First-principles data

| crystal | symmetry | theory | calculated Eg^dir − Eg (optimally tuned hybrid) [eV] | short-range HFX fraction αSR (tuned) [%] | mean-square spread of the Wannier orbital chosen for optimal tuning [Å²] |
|---|---|---|---|---|---|
| NaBF4 | I-42m | an optimally tuned hybrid (PBE-based) | 0.54 | 50.1 | 1.15 |